Q: What does B2GP-PLYP-D3(BJ)//ωB97X-D3(BJ) give for the gas-phase dissociative electron attachment e⁻ + In(dmp) → In + dmp⁻ (dmp: 3-dimethylaminopropyl) (remark: not checked against measurements)?
A: The thermochemical threshold at 0 K is 2.59 eV.

Task: estimate the ωB97M-V//ωB97X-D3(BJ) result for the gas-phase dissociative electron attachment e⁻ + Hf(NMe2)2(OH) → Hf(NMe2)2 + OH⁻ (remark: not checked against measurements).
Answer: thermochemical threshold at 0 K 3.65 eV

Task: estimate the r2SCAN + a Boltzmann size-effect model result for fcc Ca (single-crystalline, specularity parameter p = 0, average over crystal orientations) (remark: not checked against measurements).
Answer: electrical resistivity at T = 295 K for a square cross-section interconnect line with 5 nm width 30.5 μΩ·cm, electrical resistivity at T = 295 K for a square cross-section interconnect line with 10 nm width 18.4 μΩ·cm, electrical resistivity at T = 295 K for a square cross-section interconnect line with 20 nm width 12.2 μΩ·cm and electrical resistivity at T = 295 K for a square cross-section interconnect line with 50 nm width 8.36 μΩ·cm

Q: What does r2SCAN give for a Zn atom (bonded to 5 O; 3.78 Å from the defect) at interstitial H (charge -1; as a hydroxyl; nearest metals Zn at 2.2 Å, Zn at 2.3 Å, Zn at 2.4 Å, Zn at 2.6 Å and In at 2.8 Å) in amorphous ternary oxide containing indium and zinc in a mole ratio of 1 to 3 (remark: such values missed their lab check; a learned potential made the glass; it may ionize in a larger cell; metals trap two of the electrons, and in HSE06 such forms are almost never as stable as charge +1)?
A: The ⁶⁷Zn C_Q is 24.9 MHz and the asymmetry ηQ of the quadrupole coupling tensor is 0.56.

Q: What does PBE0-D3(BJ)/SMD//B3LYP-D4 with no outer waters give for the aqueous conversion of [Sb(C2H4NO2)(OH)2(H2O)] (roughly square pyramidal, singlet, ligand bound by 1 amine N and 1 carboxyl O) to [Sb(C2H5NO2)(OH)3] (seesaw, singlet, ligand bound by 1 carboxyl O, protonated at amine N) (balanced by liquid water; ligand, in any protonation state: glycinate) (remark: not checked against measurements)?
A: The standard free energy change ΔG° at 25 °C is -6.5 kJ mol⁻¹.

Task: estimate the LDA result for anatase-type TiO2 containing 1 interstitial H and 1 Ti-site Bi for every 8 formula units (lowest-energy arrangement identified, zero stress, space group P1, ideal anatase setting with a ≤ b, monodomain, clamped (constant-strain) response at 0 K) (remark: the same calculation in r2SCAN+rVV10 missed its lab check; the cell is polar, so this may be a frozen ferroelectric's response).
Answer: large-signal εr (E ∥ a, ±1 MV/cm) 41.2, ΔPa at E = 1 MV/cm (stiffer polarity) 3.53 μC/cm², a-axis stored energy density U at 1 MV/cm for the stiffer polarity 1.75 J/cm³, electric-field-induced polarisation at 1 MV/cm along the softer of the ±a directions 3.59 μC/cm² and capacitive energy density at an a-axis electric field of 1 MV/cm with the softer polarity 1.79 J/cm³

Q: What does r2SCAN give for GaAs in No. 216 (under uniaxial strain perpendicular to (110), in-plane lattice parameters fixed)?
A: The stiffness of the softest long-wavelength acoustic mode at a tensile strain of 21% is 8.0 GPa.

Q: What does optB88-vdW//rev-vdW-DF2 give for the dissociation of adsorbed CpH into adsorbed Cp and H on the Si-terminated CoSi2(111) surface (remark: not checked against measurements)?
A: The reaction energy with each species adsorbed separately is 0.14 eV.

Q: What does PBEsol ΔSCF on r2SCAN geometries give for a Hf atom (bonded to 6 O at 2.04 to 2.32 Å and 1 Pt at 3.44 Å; 3.3 Å into the amorphous HfO2 from the electrode's outer plane) in a stack of Pt(111)/a-HfO2/Pt(111) (remark: atoms' shifts narrowly missed their lab check; one small model of the interface; the stack has a lower, rebuilt form; the shift's zero is unsure by a few tenths of an eV; the frozen core made Hf's shifts 21% too large in test molecules)?
A: The core-level shift (CLS) of Hf 4f from its mean binding energy in amorphous HfO2 between 3 and 5.5 Å from the metal is 0.08 eV, the Hf 4f binding energy shift due to initial-state effects, relative to the mean over Hf atoms in the amorphous HfO2 lying 3 to 5.5 Å from the metal is 0.35 eV and the electronic relaxation contribution to the Hf 4f BE shift vs. the average over hafnium atoms 3 to 5.5 Å from the metal in amorphous HfO2 is -0.27 eV.

Task: estimate the HSE06 result for substitutional Al paired with substitutional Al (AlSi–AlSi) in diamond cubic Si (charge -1, spin 1/2, about D3d symmetry, nucleus: Si with 3 Si at 2.34 to 2.35 Å and 1 Al at 2.40 Å, 2.4 Å from the atom with the most spin, mean of 6 alike).
Answer: ∫(ρ↑ − ρ↓) dV over the atom's Voronoi cell 0.026 electrons, spin-up minus spin-down s occupation in the atom's PAW sphere 0.001 electrons, p-projected spin magnetization within the atom's PAW sphere 0.007 electrons and d contribution to the site's PAW-sphere spin magnetisation 0.002 electrons

Task: estimate the transition-state theory on r2SCAN+rVV10 result for HfI4 adsorbed on clean (110) facet of W (surface cell area 1.13 nm², p = 10 Pa).
Answer: log10 of the equilibrium fractional coverage by the intact molecule at 250 °C, ignoring reactions 0.0

Task: estimate the LAK on r2SCAN geometries result for an O atom (bonded to 1 In and 2 Ga at 1.88 to 2.10 Å) in amorphous InGaZnO4 quenched at 3 K/ps (pristine structure from quench run 5) (remark: such values missed their lab check; a learned potential made the glass).
Answer: C_Q(¹⁷O) 5.59 MHz

Q: What does transition-state theory on r2SCAN+rVV10 give for HfCl4 adsorbed on a full inhibitor layer of benzenethiol (bound by PhSH + OH* → C6H5S* + H2O; 4.2 per nm²), less one molecule per cell, on a-HfO2 slab with 6.7 surface OH per nm² (surface cell area 1.19 nm², p = 10 Pa) (remark: not checked against measurements; one patch of a glass that a learned potential made; with estimated vibrations)?
A: The log10 of the equilibrium fractional coverage by the intact molecule at 250 °C, ignoring reactions is -2.6.

Task: estimate the optB88-vdW//PBE0-D3(BJ) result for the gas-phase reaction CF3CHCHC(CF3)O → CF2CCHC(CF3)O + HF (remark: not checked against measurements).
Answer: ΔH_298K of reaction 168.7 kJ mol⁻¹

Q: What does PBEsol give for pseudomorphic nickel on iridium (110) (remark: the same calculation in r2SCAN+rVV10 missed its lab check on wetting)?
A: The incremental formation energy per atom of layer 1 vs. unstrained bulk metal (negative values indicate wetting) is -0.41 eV, the per-atom energy of added monolayer 2 with the unstrained bulk metal as zero is 0.22 eV, the Δγ for the first monolayer, bulk-metal reference is -0.64 J/m2, the monolayer binding energy per adatom, relative to atoms in vacuum, for the first ML (> 0 if bound) is 5.87 eV and the first-monolayer subsurface energy relative to the surface overlayer, per atom (negative if burial is favoured) is 0.69 eV.

Q: What does CCSD(T)//ωB97X-D3(BJ) give for the electron-capture-induced dissociation of vapor-phase Ni(OH) into OH and Ni⁻ (remark: not checked against measurements; spin-contaminated)?
A: The thermochemical threshold at 0 K is 2.27 eV.